Computed values

NaYAu₂As₂ in Pnnm, No. 58 / r²SCAN+rVV10 / volume per atom: 21.1 Å³ per atom
Ga₅Si in Pmma, No. 51 / r2SCAN / D_calc: 5.68 g/cm3 / decomposition energy (negative if stable): 132 meV per atom / cohesive energy Ec: 3.01 eV atom⁻¹ / DOS at EF: 0.33 per eV per atom